Computed values

r2SCAN run on Mg2Ni3Ga (R-3m, #166) finished: resistivity at 300 K with current parallel to a = 17 micro-ohm cm, ρc(300 K) = 6.8 micro-ohm cm
r2SCAN run on Ge5Te6 (R-3m, #166) finished: resistivity at 300 K with current parallel to a = 88 micro-ohm cm, ρc(300 K) = 180 micro-ohm cm
r2SCAN run on Hf2TlC (P6_3/mmc, #194) finished: resistivity at 300 K with current parallel to a = 8.6 micro-ohm cm, ρc(300 K) = 54 micro-ohm cm
PBEsol with spin–orbit coupling run on YZnSn2 (P4/nmm, #129) finished: resistivity at 300 K with current parallel to a = 27 micro-ohm cm, ρc(300 K) = 51 micro-ohm cm